Task: estimate the PW91 result for W substituting for Nb in K2SbNbO6 [P4/mmm] (1 in 4) (remark: doubtful: it includes the strain energy of another functional's geometry).
Answer: substitution energy 1.01 eV

Q: What does PBE+D3(BJ) give for Bi substituting for Se (next to 1 Pt and 2 Sn) in SnPtS2Se2 [Pm] (1 in 8)?
A: The substitution energy is 1.17 eV.

Task: estimate the r2SCAN result for a Zn(Mg) center in VMg2Br6 [P-31m] (sublattice concentration 1/6) (remark: doubtful: it includes the strain energy of another functional's geometry).
Answer: substitution energy 2.28 eV

Task: estimate the r²SCAN+rVV10 result for F substituting for O (next to 2 Ta and 1 W) in WTaO4 [P-421m] (1 in 16).
Answer: substitution energy 0.27 eV

Q: What does PBE give for Mo substituting for Zr in AuBe5-type ZrNi5 [F-43m] (1 in 4)?
A: The substitution energy is 1.77 eV.

Task: estimate the SevenNet-0 (machine-learned potential) result for an In(Ge) center (next to 2 Ge and 2 Si) in Ge5Si [Cm] (+1% biaxial strain in the (001) plane, 1/25 doping).
Answer: substitution energy 0.62 eV

Q: What does r²SCAN+rVV10 give for a Cu(Ni) center in Ni2ThB2C [I4/mmm] (sublattice concentration 1/10)?
A: The substitution energy is 0.73 eV.

Q: What does PBE give for As substituting for S in ZnS [R3m] (under -1% of biaxial strain in the (111) plane, 1 in 16) (remark: doubtful: it includes the strain energy of another functional's geometry)?
A: The substitution energy is 2.69 eV.

Task: estimate the SCAN result for a Zn(Ga) center in AlGa2Sb3 [I-4m2] (-1% biaxial strain in the (001) plane, 1/10 doping) (remark: doubtful: it includes the strain energy of another functional's geometry).
Answer: substitution energy 0.36 eV

Task: estimate the PBEsol result for Ag substituting for Zn (site 2 of 5) in MgZn5O6 [P3m1] (1 in 15).
Answer: substitution energy 3.89 eV

Q: What does revPBE give for Al substituting for Si (next to 2 Mo, 5 Si and 3 W) in WMoSi4 [P21/m] (1 in 16) (remark: doubtful: it includes the strain energy of another functional's geometry)?
A: The substitution energy is 0.13 eV.

Q: What does PBE give for a F(O) center in cuprite (Cu2O) (sublattice concentration 1/8) (remark: doubtful)?
A: The substitution energy is 0.99 eV.

Q: What does PET-OMat-S (machine-learned potential) give for a La(Ba) center in cotunnite-type BaH2 (sublattice concentration 1/8)?
A: The substitution energy is 0.14 eV.

Q: What does PET-MAD-S 1.6 (machine-learned potential) give for a Sb(Se) center (next to 3 Nb) in WNbS2Se2 [P3m1] (sublattice concentration 1/8) (remark: doubtful: it includes the strain energy of another functional's geometry)?
A: The substitution energy is 1.93 eV.

Q: What does r2SCAN give for Cl substituting for Te in Mg3ZnTe4 [P-43m] (1 in 16) (remark: doubtful)?
A: The substitution energy is 0.46 eV.

Q: What does PBE give for a N(C) center in AlTi3C2 [P63/mmc] (sublattice concentration 1/16)?
A: The substitution energy is -1.98 eV.

Q: What does r2SCAN give for a Hf(Nb) center (site 1 of 4) in Nb2TaN3 [Cm] (sublattice concentration 1/12)?
A: The substitution energy is -0.25 eV.

Task: estimate the PBEsol result for a Sn(Si) center (site 1 of 3) in Ge4Si3C [R3m] (sublattice concentration 1/12).
Answer: substitution energy -0.93 eV

Q: What does MACE-MPA-0 (machine-learned potential) give for Si substituting for Bi in YPtBi [F-43m] (1 in 8)?
A: The substitution energy is 0.36 eV.

Task: estimate the PET-OMat-S+D3(BJ) (machine-learned potential) result for a Ga(Al) center in AlInLi2Se4 [I-4] (sublattice concentration 1/4).
Answer: substitution energy 0.70 eV

Q: What does PBEsol give for Cl substituting for S (site 2 of 3) in Zn5S3Se2 [Cm] (1 in 9) (remark: doubtful)?
A: The substitution energy is 1.51 eV.

Q: What does r²SCAN+rVV10 give for a Sb(S) center in Sn5S2Se3 [C2/m] (sublattice concentration 1/6) (remark: doubtful: it includes the strain energy of another functional's geometry)?
A: The substitution energy is 1.40 eV.

Task: estimate the r2SCAN result for a Pb(Ti) center in AlTiO3 [R-3] (sublattice concentration 1/8) (remark: doubtful: it includes the strain energy of another functional's geometry).
Answer: substitution energy 5.83 eV

Q: What does vdW-DF-C09 give for a Sb(Te) center in TiWS2Te2 [P-6m2] (sublattice concentration 1/8) (remark: doubtful: it includes the strain energy of another functional's geometry)?
A: The substitution energy is 0.36 eV.